Calculated properties

Within HSE06-D3//r2SCAN+rVV10, the SiCl4/β-Si3N4(0001) adsorption system, bare surface (coverage 0.67 per nm², intact) (remark: not checked against measurements; the surface is metastable, as it has a lower form; at best metastable, as a reacted form is lower in r2SCAN+rVV10) is found to have an adsorption energy (negative if bound) of -3.26 eV.
Within r2SCAN+rVV10, MoCl5 adsorbed on fluorinated monoclinic HfO2(-111), with 18.3 F per nm² (coverage 0.76 per nm², intact) (remark: not checked against measurements; the surface is metastable, as it has a lower form; a bond of the surface opens) is found to have an adsorption energy (negative if bound) of -0.93 eV.
O2 adsorbed on Ir(111), with a quarter layer of O in fcc hollows (2×2) (coverage 0.98 per nm², intact) was studied in r2SCAN+rVV10 (remark: not checked against measurements), where its adsorption energy (negative if bound) equals -1.24 eV.
Within ωB97M-V//r2SCAN+rVV10, NH3 adsorbed on amorphous SiO2 with 2.1 OSiMe3 and 2.1 OH per nm² (coverage 0.69 per nm², intact) (remark: not checked against measurements; distant slab atoms move, so it may depend on the cell's size; one small patch, and a learned potential made the glass; the surface is metastable, as it has a lower form) is found to have an adsorption energy (negative if bound) of -0.66 eV.